Calculated properties

We ran DFT-r2SCAN on HoNiSe in P63/mmc (remark: 4f moments left out) and found that its net magnetic moment μ is 0.0 μ_B/atom.
When Na3Co3Al2O9 in No. 150 is calculated with r²SCAN+U, the net magnetic moment μ is 0.0 μ_B/atom.
When copper cadmium germanium sulfide in No. 36 is calculated with DFT-r2SCAN, the net magnetic moment μ is 0.0 μ_B/atom.
When Fe3OsO8 in P-3m1 is calculated with r²SCAN+U, the net magnetic moment μ is 1.2 μ_B/atom.